When PbGeBr4 in P2/m is calculated with r²SCAN+rVV10, the minimum nearest-neighbour distance for Pb is 3.023 Å.